The (10-11) surface of Ni4Pd (R-3m) (t_film = 8.8 Å) was studied in GGA-PBEsol, where its surface energy equals 2.3 J/m2.